hybrid DFT (HSE06) gives a nearest-neighbor Y_Ti–Y_Ti pair in anatase titanium(IV) oxide (charge -1, spin 1/2, about C1 symmetry, nucleus: Ti with 6 O at 1.80 to 2.25 Å, 2.25 Å from the atom with the most spin) a ⁴⁷Ti Fermi contact term a_iso of 1.87 MHz, a dipolar hyperfine constant T for ⁴⁷Ti (A∥ = a_iso + 2T) of -0.08 MHz, a C_Q(⁴⁷Ti) of -35.9 MHz, an asymmetry parameter η of 0.88, a Voronoi atomic spin population ρ of -0.011 electrons and a l = 0 projected spin population in the atom's PAW sphere of -0.001 electrons.